Calculated properties

gaseous Ir(OAc)2 (name: bis(acetato)iridium) was studied in ωB97M-V//ωB97X-D3(BJ) (remark: not checked against measurements), where its vertical ionization energy equals 8.19 eV, its adiabatic ionization energy equals 7.98 eV, its vertical electron affinity equals 0.95 eV, its adiabatic electron affinity equals 1.16 eV and its anion vertical detachment energy equals 1.29 eV.
the reaction WCl5(g) + Si2H6(g) → W(SiH3)Cl4(g) + SiH3Cl(g) was studied in ωB97X-D3(BJ), where its W-Si distance (new bond in the first product) equals 2.54 Å, its W-Si Mayer bond order (new bond in the first product) equals 0.95, its Hirshfeld charge on the W in the first product equals 0.41 e, its Si-Cl distance (new bond in the second product) equals 2.05 Å, its Si-Cl Mayer bond order (new bond in the second product) equals 1.13 and its Hirshfeld charge on the Si in the second product equals 0.34 e.